DFT results

Crystal, System, Theory, Remark, "Infrared intensity (per cell, field normal to the surface) [km/mol]"
alpha-cristobalite SiO2 (101) surface carrying 4.9 × 10¹⁴ single silanols/cm², "band of the Mo-N stretch of N bonded to two C and Mo (3 modes per cell) at the reacting site before the step O-Mo(NMe2)3* → O-MoH(NMe2)2* + MeN=CH2 (earlier: Mo(NMe2)4 binds at O-H and loses NMe2 as HNMe2), computational cell 1.6 nm² in area", GGA-PBEsol, "not checked against measurements; less sure, as it couples to atoms that were held", 15